Calculated properties

formula	case	theory	calculated minimum direct band gap [eV]
antifluorite Na2O	-1% uniaxial strain along [001]	GW (G0W0@PBE)	3.695